DFT results

## delafossite CuGaO2 in R-3m
PET-OMAD-S (machine-learned potential) results
average lattice thermal conductivity at 300 K: 17.57 W m⁻¹ K⁻¹
κL (⊥ c, 300 K): 13.14 W m⁻¹ K⁻¹
lattice thermal conductivity κL along c at 300 K: 26.42 W m⁻¹ K⁻¹
orientation-averaged phonon thermal conductivity at 300 K for isotopically pure material: 17.82 W m⁻¹ K⁻¹

## Zn4InGaO7 in P63/mmc, -3.6% biaxial strain in the (11-20) plane, other dimensions held
HSE06 hybrid DFT results
theoretical direct gap Eg,dir: 3.001 eV